Simulation summary

GGA-PBEsol run on CuO, 2D sheet finished: electronic DOS in a window of about ±0.4 eV centered on the Fermi energy = 0.458 states/eV per atom
LDA run on Ti5RuAl10 [P4mm] finished: electronic DOS in a window of about ±0.4 eV centered on the Fermi energy = 0.542 states/eV per atom
GGA-PBEsol run on Co2NiCu2 [Imm2], -0.5% biaxial strain in the (010) plane finished: net spin moment = 0.76 μB/atom
PET-OMat-S (machine-learned potential) run on SrMg2CdH8 [P-3m1] (remark: without LO-TO splitting) finished: highest phonon wavenumber at q = 0 (without LO–TO splitting) = 1366 cm⁻¹
GGA-PBEsol run on AgCuO [Cmme], +2% [001] uniaxial strain, lateral dimensions fixed finished: mean nearest-neighbour (NN) spacing = 1.915 Å, d_min(Cu–first shell) = 1.814 Å, maximum distance from Cu to its first-shell neighbors = 1.814 Å
GGA-PBE run on Co3BGe [I4/mcm] finished: E_f = -0.14 eV/atom
LDA run on LaAuSb2 [P4/nmm] finished: electronic DOS in a window of about ±0.2 eV centered on the Fermi energy = 0.290 states/eV per atom
HSE06@PBE run on Pb2LaTaO6 [C2/m], using the Ba2LaTaO6 cell parameters finished: calculated lowest direct bandgap = 3.130 eV